When gaseous Hf(O)H (name: hydridooxohafnium) is calculated with ωB97M-V//ωB97X-D3(BJ), the adiabatic electron affinity (AEA) is 1.49 eV.
When the B_i defect in β-trisilicon tetranitride (space group #176) is calculated with r2SCAN, the Bader charge on B for defect charge state q = -4 is -2.55 e.
We ran r²SCAN+rVV10 on a Cl atom (in AlCl2; bonded to Al) of the adsorbed product of the step AlCl3 → AlCl2* + Cl* on bare Cu(111) (coverage 1.14 per nm²) (remark: the product may have lower forms) and found that its bond distance R(Cl–Al) is 2.10 Å and its height above the topmost non-hydrogen atom of the adsorbate-free surface is 3.6 Å.
We ran HISS + transition-state theory with r²SCAN prefactors on F on O's site in amorphous Ga2O3 (mean over sites) (remark: a learned potential made the glass; not checked against measurements; a lower hop is often missed; one hop doesn't show how mobile it is) and found that its log10 Γ for the lowest-barrier hop of F to another site, Γ in s⁻¹, q = +1, 100 °C is -7.0, its log10 Γ for the lowest-barrier hop of F to another site, Γ in s⁻¹, q = +1, 250 °C is -1.4 and its log10 Γ for the lowest-barrier hop of F to another site, Γ in s⁻¹, q = +1, 400 °C is 1.7.
We ran r²SCAN+rVV10 on a free-standing fluorite-type CeO2 (Fm-3m) nanosheet with (111) faces and 5 cation layers (5 HF adsorbed on each surface per 51 Å² cell) (remark: the same calculation in HSE06 missed its lab check; some molecules are loosely bound and turn easily; sensitive to the arrangement of H; the k-mesh can miss a band edge) and found that its ionisation potential from the bulk valence band maximum averaged over the two faces is 8.04 eV.
When an O atom (of a hydroxyl; neighbours In at 2.18 Å (which has 6 O), In at 2.19 Å (5 O), In at 2.32 Å (6 O); H at 0.983 Å; 0.98 Å from the defect) at interstitial H (charge +1; as a hydroxyl; nearest metals Zn at 2.3 Å, In at 2.4 Å, In at 2.4 Å, In at 2.6 Å and In at 3.7 Å) in amorphous In-Zn oxide (In:Zn = 5:1) (1 eV broadening, energy scale calibrated to ZnO's measured peak) is calculated with r²SCAN with half a core hole (remark: not checked against measurements; a learned potential made the glass), the O K-edge absorption cross section at the 1st of 2 peaks is 0.83 Mb and the X-ray absorption cross-section σ at the 2nd of 2 O K-edge peaks is 1.25 Mb.
We ran HSE06 on r²SCAN+rVV10 geometries on zinc- and tungsten-codoped Hf0.5Zr0.5O2, space group Pbcn (No. 60), cation-site fractions 6.25% Zn and 6.25% W (stress-free, Hf14Zr14Zn2W2O64 SQS supercell, one configuration) (remark: not checked against measurements) and found that its energy difference from the polar Pca2_1 phase, E − E(Pca2_1) is -5.7 meV per formula unit.
When the reaction I* + H* → HI(g) (recombinative desorption) at the two atoms of one dimer (Ge-I and Ge-H) on silicon (001)-2x1 passivated with chlorine except at the sites involved (2.36 nm² surface cell) is calculated with transition-state theory on r²SCAN+rVV10 (remark: this method missed its lab check on barriers; the products lie above the transition state), the decadic logarithm of the unimolecular rate constant in s⁻¹ for barrier crossing at 400 °C is 0.8, the decadic logarithm of the unimolecular rate constant in s⁻¹ for barrier crossing at 600 °C is 3.7, the decadic logarithm of the unimolecular rate constant in s⁻¹ for barrier crossing at 800 °C is 5.5 and the decadic logarithm of the unimolecular rate constant in s⁻¹ for barrier crossing at 1000 °C is 6.8.
When an O atom (bonded to 1 H at 0.97 Å, 1 Zn at 1.94 Å and 1 In at 2.15 Å; bonded to the added H; 1.8 Å into the amorphous InGaZnO4 from the interface) at Cu on Ga's site with added H (charge -1; 3.7 Å into the amorphous InGaZnO4 from the interface) in a stack of amorphous SiO2 on amorphous InGaZnO4 (model 2) is calculated with r²SCAN ΔSCF on HSE06 geometries (remark: atoms' shifts narrowly missed their lab check; one small model of the interface; includes a wider rearrangement of the stack; a lower structure may be missing), the E_B(O 1s, with defect) − E_B(O 1s, same atom without defect) is 1.32 eV.
We ran optB88-vdW//rev-vdW-DF2 on the reaction Si2H6* → SiH3SiH2* + H* on Ru/Si-terminated CsCl-type RuSi(110) precovered with 2.1 tmm per nm² (0.97 nm² cell, tmm: trimethylenemethane) (remark: the same calculation in rev-vdW-DF2 missed its lab check on clean surfaces' barriers; an adsorbate has partly split; it may split as it lands) and found that its activation energy from the adsorbed reactant is 0.53 eV.
We ran r²SCAN+rVV10 on the reaction O-H* + ZnEt2 → O-ZnEt* + C2H6 (first ligand exchange) on amorphous Al2O3 with 7.2 OH per nm² (1.11 nm² cell) (remark: one patch of a glass that a learned potential made) and found that its R(H-C) in the transition-state geometry, new bond is 1.50 Å, its R(Zn-O) in the transition-state geometry, new bond is 2.69 Å, its TS bond length of the O–H bond that is cleaved is 1.21 Å, its TS bond length of the Zn–C bond that is cleaved is 2.08 Å and its lower-bound estimate of the transition structure's imaginary frequency is 1017 cm⁻¹.
We ran r2SCAN on the 96 O atoms in amorphous In-Ga-Zn oxide (In:Ga:Zn = 5:1:3) (defect-free, quenched sample 6) (remark: not checked against measurements; a learned potential made the glass) and found that its site-averaged O 1s binding energy shift ΔE_B without final-state effects for the 20 atoms with a first coordination shell of 3 In and 1 Zn, relative to the overall O average is 0.11 eV, its average initial-state chemical shift in O 1s binding energy for the 8 sites that are 4-fold coordinated by indium, referenced to the mean over all oxygen sites is 0.11 eV, its site-averaged O 1s binding energy shift ΔE_B without final-state effects for the 3 atoms with a first coordination shell of 4 In and 1 Zn, relative to the overall O average is 0.05 eV, its site-averaged O 1s binding energy shift ΔE_B without final-state effects for the 3 atoms with a first coordination shell of 1 In and 2 Ga, relative to the overall O average is -0.07 eV, its mean initial-state O 1s BE of the 4 atoms with a first shell of 1 In, 1 Ga and 1 Zn minus that of all O atoms is -0.13 eV and its mean initial-state O 1s BE of the 5 atoms with a first shell of 1 In, 1 Ga and 2 Zn minus that of all O atoms is 0.12 eV.
We ran PBEsol ΔSCF on r²SCAN+rVV10 geometries on an O atom (in C8H18HfO2; bonded to C and Hf) of the adsorbed product of the step O-H* + O-Hf(OtBu)3* → (O)2Hf(OtBu)2* + tBuOH (earlier: Hf(OtBu)4 binds at O-H and loses OtBu as tBuOH) on hydroxylated m-HfO2(-111) with terminal and bridging OH coverages of 2.3 and 2.3 nm⁻² (adsorbed at a surface density of 0.76 × 10¹⁴ per cm²) (remark: not checked against measurements; the product may have lower forms) and found that its core-level O 1s binding-energy shift (relative to O bonded to C and Hf in gaseous Hf(OtBu)4) is -0.19 eV.
When the band of the O-H stretch of hydrogen-bonded OH bonded to three Mg (the lower in wavenumber of 2 such; one mode per cell) at the reacting site after the step O-H* + Hf(NMe2)4 → O-Hf(NMe2)3* + HNMe2 on hydroxylated MgO(111), with 13.1 bridging OH per nm² (0.9 nm² supercell) is calculated with PBEsol (remark: not checked against measurements; the product may have lower forms; rough, from few k-points), the total in-plane IR intensity per cell (both components added) is 520 km/mol.
When the elementary step MoOCl4* → MoOCl3* + Cl* on Si-terminated MoSi2(112) (tetragonal phase) at an initial Cl* coverage of 6.5 nm⁻² (1.24 nm² surface supercell) is calculated with rev-vdW-DF2 (remark: this method missed its lab check on clean surfaces' barriers; the saddle has no imaginary mode on a rigid slab; the surface itself rearranges; the layer rearranges into a higher form than its reference, and a lower one may exist; may include a further rebuilding of the surface; it binds differently on the clean surface), the difference in gas-referenced transition-state energy between the covered and clean surfaces (covered − clean) is 2.24 eV.
When the recoil ejection of GeF3 from the surface of pristine Ge(100) in the p(2×2) buckled-dimer reconstruction after an uptake of 15.6 F atoms nm⁻² (recoil group: whole GeF3, direction: outward normal, surface attachment: 1 Ge-Ge bond, depth of group's Ge below highest atom: 1.12 Å, cell: 1.28 nm², temperature: 0 K) is calculated with RPBE on r²SCAN geometries (remark: the same calculation in r2SCAN missed its lab check on differences between elements' cohesive energies), the frozen-geometry removal energy E_rem of neutral GeF3 is 1.73 eV.
When the Au_Sn defect in rutile stannic oxide (space group #136) (global-minimum configuration found for each charge state) is calculated with r2SCAN (remark: the spin is unsure; the supercell may bias an open shell's anisotropy; not checked against measurements), the minimum principal component of the elastic dipole tensor, charge state -1, Fermi level at the valence band maximum (positive for expansion) is 5.6 eV, the elastic dipole tensor, middle principal component, q = -1, E_F at VBM, positive if the defect expands the lattice is 8.0 eV and the highest principal component of the elastic dipole tensor, P_max (charge state -1, Fermi level at the valence band maximum, positive for expansion of the host) is 9.2 eV.
When Cl at a vacancy of Os near Os on Al's site in cubic AlOs (space group #221) is calculated with r2SCAN, the ΔV_rel, 216-site supercell is 9.1 Å3, the shortest defect–Al distance is 2.27 Å and the Bader charge on the Cl point-defect atom is -0.87 e.
When a Ga atom (neighbours O at 1.85, 1.89, 1.92, 1.93 and 2.14 Å; nearest metal Ga at 2.90 Å; 6.91 Å from the defect) at an O vacancy holding one H (charge 0; as H on metal; the missing O was bonded to 2 Ga and 1 Zn; nearest metals Ga at 1.6 Å, Zn at 2.1 Å, Ga at 2.8 Å, Ga at 3.1 Å and Ga at 3.2 Å) in amorphous Ga-Zn oxide (Ga:Zn = 5:1) is calculated with LAK on r²SCAN geometries (remark: a learned potential made the glass; this form is never the stable one in HSE06), the s contribution to the local spin moment in the PAW sphere is 0.005 electrons, the p component of the local spin magnetization in the PAW sphere is 0.004 electrons and the local d spin magnetization in the PAW sphere is 0.001 electrons.
When an O atom (bonded to 2 Ga and 1 Zn at 1.83 to 2.01 Å) in amorphous In-Ga-Zn oxide (In:Ga:Zn = 1:3:2) (defect-free, quenched sample 6) is calculated with HSE06 on r²SCAN geometries (remark: such values missed their lab check; a learned potential made the glass), the ¹⁷O C_Q is -3.86 MHz.
When a Ga atom (bonded to 1 H at 1.83 Å and 4 N at 1.96 to 2.02 Å; bonded to the added H; 4.2 Å into the GaN from the interface at the N face (000-1) of GaN) at interstitial H (charge -1; 4.9 Å into the GaN from the interface at the N face (000-1) of GaN) in a stack of Al2SiO5 film on the GaN(0001) substrate is calculated with HSE06 ΔSCF (remark: atoms' shifts narrowly missed their lab check; one small model of the interface), the E_B(Ga 2p) − ⟨E_B⟩(Ga 2p inside defect-free GaN) is -0.64 eV.
We ran r²SCAN + T-matrix and Boltzmann transport on interstitial Al in wurtzite GaN (space group P63mc) (charge +1, no free-carrier scattering, 1e20 defects/cm³, 300 K, relaxation-time approximation) (remark: this method missed its lab check on dopants that give free carriers; the defect's scattering is probably a little low) and found that its frequency below which phonons carry 50% of the heat is 2.5 THz and its phonon mean-free-path threshold below which 50% of heat conduction occurs is 370 nm.
When H interstitial in amorphous Sn-Zn-O (Sn:Zn = 1:2) (structure 5, 154 atoms per cell, E_F = E_C, μ = ½E(H2)) is calculated with r2SCAN (remark: a learned potential made the glass; the activation energy is too high, to judge by measurements on In-Ga-Zn oxides), the formation plus migration energy for long-range diffusion, from the lowest-energy site, charge state +1 is -0.07 eV.
When H transfer to the surface (Si3H8* → SiH3SiH2SiH2* + H*) on the Si-terminated NbSi2(10-12) slab with a preadsorbed Cl layer of 9.1 atoms nm⁻² (1.53 nm² surface supercell) is calculated with RPBE//rev-vdW-DF2 (remark: the surface itself rearranges; an adsorbed state may be short-lived; it may split as it lands; the layer has a lower arrangement that the search missed; the layer rearranges into a higher form than its reference, and a lower one may exist; the search may have missed a lower arrangement of the layer; may include a further rebuilding of the surface; the barrier may be far too high, as the top wasn't joined to the reactant; getting through the layer probably has a higher barrier; no saddle, as the path falls straight to the products; further bonds break past the saddle; the reactant is unbound in this method, so this means little), the proposed-path barrier height above the adsorbed initial state is 1.56 eV.